Computed values

Within HSE06 on r²SCAN geometries, an In atom (bonded to 6 O; 3.42 Å from the defect) at an O vacancy holding one H (charge +1; as H on metal; the missing O was bonded to 4 In; nearest metals In at 2.2 Å, In at 2.2 Å, In at 2.3 Å, In at 2.3 Å and In at 3.4 Å) in amorphous mixed oxide of indium, gallium and zinc in the atomic proportions 10:1:1 (remark: such values missed their lab check, which had only other elements; a learned potential made the glass) is found to have a C_Q (e²qQ/h) of ¹¹⁵In of 140 MHz.
An In atom (bonded to 5 O; 3.82 Å from the defect) at an O vacancy (charge 0; the missing O was bonded to 1 In, 1 Ga and 2 Zn; nearest metals Ga at 1.5 Å, Zn at 1.5 Å, In at 2.2 Å, Zn at 2.5 Å and Zn at 3.6 Å) in a-InGaZnO4 model prepared by cooling at 3 K/ps was studied in r2SCAN (remark: such values missed their lab check, which had only other elements; a learned potential made the glass), where its C_Q (e²qQ/h) of ¹¹⁵In equals -110 MHz and its electric field gradient asymmetry parameter equals 0.87.
Within HSE06 on r²SCAN geometries, an In atom (bonded to 4 O; 3.44 Å from the defect) at an O vacancy holding one H (charge -1; as H on metal; the missing O was bonded to 3 In and 1 Zn; nearest metals Zn at 1.8 Å, In at 2.2 Å, In at 2.7 Å, In at 2.8 Å and In at 3.4 Å) in amorphous mixed oxide of indium, gallium and zinc in the atomic proportions 2:1:1 (remark: such values missed their lab check, which had only other elements; a learned potential made the glass; it may ionize in a larger cell; metals trap two of the electrons, and in HSE06 such forms are almost never as stable as charge +1) is found to have a C_Q (e²qQ/h) of ¹¹⁵In of -323 MHz.
An In atom (bonded to 5 O; 4.00 Å from the defect) at an O vacancy (charge +2; the missing O was bonded to 3 In; nearest metals In at 2.5 Å, In at 2.9 Å, In at 3.2 Å, In at 3.6 Å and In at 3.8 Å) in non-crystalline In2O3 was studied in HSE06 on r²SCAN geometries (remark: such values missed their lab check, which had only other elements; a learned potential made the glass; includes a lasting rearrangement of the glass; the sign means little, as η is near 1), where its C_Q (e²qQ/h) of ¹¹⁵In equals 159 MHz.
An In atom (bonded to 5 O; 3.71 Å from the defect) at an O vacancy (charge +2; the missing O was bonded to 3 In and 1 Zn; nearest metals In at 2.3 Å, In at 2.4 Å, In at 2.4 Å, Zn at 2.7 Å and Ga at 3.6 Å) in amorphous In-Ga-Zn oxide (In:Ga:Zn = 4:1:1) was studied in LAK on r²SCAN geometries (remark: such values missed their lab check, which had only other elements; a learned potential made the glass; includes a lasting rearrangement of the glass), where its C_Q (e²qQ/h) of ¹¹⁵In equals 202 MHz.
An In atom (bonded to 6 O; to 7 O without the defect; 3.92 Å from the defect) at an O vacancy (charge +2; the missing O was bonded to 2 In and 2 Zn; nearest metals In at 2.0 Å, Zn at 2.3 Å, Zn at 2.3 Å, In at 3.0 Å and Zn at 3.4 Å) in amorphous mixed oxide of indium, gallium and zinc in the atomic proportions 3:1:1 was studied in r2SCAN (remark: such values missed their lab check, which had only other elements; a learned potential made the glass; includes a lasting rearrangement of the glass), where its C_Q (e²qQ/h) of ¹¹⁵In equals 334 MHz and its electric field gradient asymmetry parameter equals 0.85.